DFT results

NbSSe, sheet, on the lattice of MoSSe | r²SCAN (remark: doubtful) | work function φ 5.56 eV